DFT results

crystal, symmetry, case, functional, result
1T-TiSe2, "P-3m1, #164", -, MS2, density of states within about 0.2 eV of the Fermi level 0.244 states/eV per atom; mean Fermi velocity 4.013 10⁵ m/s
AuGaBi2, "P4/mmm, #123", -, DFT-PBEsol, density of states within about 0.2 eV of the Fermi level 0.453 states/eV per atom; mean Fermi velocity 9.740 10⁵ m/s
CoNi3Ge2Si2, "P4mm, #99", +1.6% uniaxial strain along [001], DFT (LDA), density of states within about 0.2 eV of the Fermi level 0.227 states/eV per atom
TaNbP2, "P-6m2, #187", -, r²SCAN+rVV10, density of states within about 0.2 eV of the Fermi level 0.152 states/eV per atom; mean Fermi velocity 4.203 10⁵ m/s